Task: estimate the DFT-r2SCAN result for F interstitial in amorphous InGaZnO4 (cooling rate 3 K/ps) (charge -1, as a fluoride ion, with F bonded to In at 2.15 Å, In at 2.24 Å, In at 2.29 Å) (remark: a learned potential made the glass).
Answer: highest harmonic wavenumber of the defect's atoms, with the host held 415 cm-1 and Bader charge of that F -0.80 e